[MACE-MPA-0 (machine-learned potential)] O4 Pt1 Sr3 (space group I4/mmm, No. 139): lowest zone-center optical phonon frequency (negative if imaginary) = -53.98 1/cm
[r2SCAN+D3(BJ)] Cl4 S1 Se3 Y4 (space group Fmm2, No. 42), applied [100]–[001] shear of +1.5%: lowest zone-center optical phonon frequency (negative if imaginary) = 62.78 1/cm
[PBEsol] Ir1 Mo1 (space group Cmmm, No. 65): lowest zone-center optical phonon frequency (negative if imaginary) = -87.82 1/cm
[MACE-MPA-0+D3(BJ) (machine-learned potential)] ZrTiBr8 (space group P2), on the lattice of HfZrBr8: lowest zone-center optical phonon frequency (negative if imaginary) = 27.72 1/cm